At the optB86b-vdW level, a bilayer of GaSe-type Ga2SSe (Se-Ga-Ga-S from the bottom) on GaS in AbbA AccA stacking (sites lettered from the bottom, anions in capitals, strained to a common lattice) (remark: not checked against measurements) shows an electrostatic potential of the top vacuum region relative to the bottom one of -271.4 mV.
At the r2SCAN on r2SCAN+rVV10 geometries level, intact adsorbed SnCl4 on am-HfO2 with a surface OH concentration of 6.7 per nm² (adsorption density 0.84 nm⁻²) (remark: one small patch, and a learned potential made the glass) shows an adsorbate-induced vacuum level shift relative to the adsorbate-free surface of 1.37 eV.
According to r2SCAN+rVV10, a free-standing (011) film of 8 cation layers cut from polar orthorhombic (Pca21) ZrO2 (polar axis c, with 4 H2O taken up on each face per 38 Å² cell) (remark: this method missed its lab check; includes the effect of the field from its faces' net charge; the bare film is only metastable) has an adsorption energy per H2O relative to the bare film (negative if favorable) of -1.335 eV.
At the r2SCAN-D4/SMD//B3LYP-D4 level, Si–N bond rupture upon H3PO4 attack on the silicon nitride model compound SiF3-N(SiH3)2 in aqueous media (with 6 extra explicit water molecules and 1 M etchant, via an associative route) (remark: this method missed its lab check; the change with temperature is unreliable; ωB97M-V's Si-N barriers are far below those from measured etch rates) shows a log10 of the per-bond transition state theory rate in s⁻¹ at 80 °C in 1 M etchant of 6.3 and a log10 of the per-bond transition state theory rate in s⁻¹ at 160 °C in 1 M etchant of 5.7.
According to r²SCAN, layered hexagonal ZnO doped with 25 cat% Ca, held flat (on a wurtzite-phase (0001) template at -3% epitaxial strain, single quasirandom Zn36Ca12O48 supercell) (remark: not checked against measurements) has an energy difference from the wurtzite film, E − E_film(wurtzite) of 267.4 meV per formula unit.
At the ωB97M-V//ωB97X-D3(BJ) level, the gas-phase dissociation Pt(vtms)(CO)2⁺ → Pt(vtms)(CO)⁺ + CO (vtms: vinyltrimethylsilane) (remark: not checked against measurements; far from the other functionals) shows a dissociation energy D_0 of 1.11 eV.
According to PBEsol ΔSCF on r2SCAN geometries, a boron–arsenic defect pair (B_Si–As_Si) in 4H-SiC (4H polytype, charge 0, on the Si site with 4 C at 1.88 to 1.89 Å and the Si site with 4 C at 1.89 to 1.90 Å, atom: As with 4 C at 1.93 to 1.94 Å, part of the defect) (remark: such values missed their lab check) has an As 3d core-level binding energy shift relative to substitutional As on the Si site in charge state +1 of -0.49 eV.
At the HISS level, a selenium dopant on an oxygen site (Se_O) in c-In2O3 (total spin moment of 1 μB in the +5 charge state and 0 μB in the +4 charge state) (remark: it has rearranged away from the named sites; one charge is never the lowest (negative U); an unsure charge correction; such values missed their lab check) shows a free-to-bound emission linewidth at 0 K (electron capture in charge state +5) of 0.42 eV.
At the r2SCAN+rVV10 level, In_2/β-Si3N4(10-10) with surface NH2 and NH densities of 4.5 and 4.5 nm⁻², respectively (lowest-energy 3D or upright configuration) (remark: may include a change of the surface itself) shows a shortest In-In internuclear distance in the cluster of 2.83 Å, a d_min to surface N of 2.57 Å, a net Bader charge of the cluster of 0.03 e, a μ_spin(cluster), Hirshfeld of 1.6 μ_B and an adhesion energy relative to the free cluster frozen in its supported geometry (positive = bound) of 0.93 eV.
At the r²SCAN level, O migration by the interstitial mechanism in MoSi2 (space group I4/mmm) (remark: not checked against measurements) shows a classical (001) in-plane migration barrier (no ZPE) of 0.90 eV and a migration energy Em within the (001) plane including zero-point energy of 0.86 eV.
According to RPBE-D3//r2SCAN+rVV10, CO on α-quartz SiO2(0001) with 9.7 F per nm² (associative (non-dissociative) adsorption at 0.70 nm⁻²) (remark: not checked against measurements) has an adsorption energy E_ads (negative = exothermic) of -0.12 eV.
At the level of a mean-field microkinetic model on optB88-vdW//rev-vdW-DF2 (worse than guessing on published processes), thermal (non-plasma) ALD of NiSi on Ni/Si-terminated NiSi(010), b < a < c, using NiCl2(tmeda) and then SiH2Cl2 (doses: 10 Pa for 2 s then 100 Pa for 10 s, with 5 s purges, tmeda: tetramethylethylenediamine) (remark: this model missed its lab check; growth from the precursor alone may be false; the model has no sink for the precursor's carbon, so any that stays limits growth; some by-products' volatility is assumed; saturation is unsure, as dense layers rebuild the surface; self-limited growth, off the film's composition; the amount may depend on the film's assumed reach) shows a net Ni growth per cycle at 300 °C of 17 atoms/nm², a net Si growth per cycle at 300 °C of 32 atoms/nm², a net Ni growth per cycle at 400 °C of 28 atoms/nm² and a net Si growth per cycle at 400 °C of 56 atoms/nm².
At the LAK on r2SCAN geometries level, a Zn atom (bonded to 4 O; 3.37 Å from the defect) at an O vacancy holding one H (charge +1; as H on metal; the missing O was bonded to 1 In and 2 Zn; nearest metals Zn at 1.7 Å, Zn at 1.9 Å, In at 2.2 Å, Zn at 3.3 Å and Zn at 3.5 Å) in amorphous In-Zn oxide (In:Zn = 1:1) (remark: such values missed their lab check; a learned potential made the glass) shows a QCC C_Q for Zn-67 of 25.5 MHz.
According to r2SCAN on PBEsol geometries, randomly distributed substitutional Sb on Cu sites in Cu (space group Fm-3m, no. 225) (concentration of 2.9 per 100 host sites) has a N(EF) of 0.28 states/(eV atom).
According to rev-vdW-DF2, 2,4-pentanedione (enol form) adsorbed on the bare (100) surface of TiC (associative (non-dissociative) adsorption at 0.82 nm⁻²) (remark: a bond of the surface opens) has a shortest bond length between adsorbate C and surface C of 1.48 Å.
At the r²SCAN level, an O atom (bonded to 2 In and 1 Ga; 3.36 Å from the defect) at an O vacancy with one H 2.2 Å away (charge -1; as H on metal; the missing O was bonded to 4 In; the metals nearest to the vacant site are In at 1.8 Å, In at 2.0 Å, In at 2.4 Å, In at 2.6 Å and In at 3.7 Å) in a-In–Ga–Zn–O with cation ratio In:Ga:Zn = 3:1:1 (remark: not checked against measurements; a learned potential made the glass; it may ionize in a larger cell; metals trap two of the electrons, and in HSE06 such forms are almost never as stable as charge +1; without the cell's charged background, about 0.2 eV higher per unit of positive charge; with the core hole its sign may differ) shows an initial-state O 1s core-level shift (CLS) from the mean O binding energy in the defect-free film of 0.10 eV and a ΔEB(O 1s, initial state) with respect to the same site in the defect-free cell of -0.04 eV.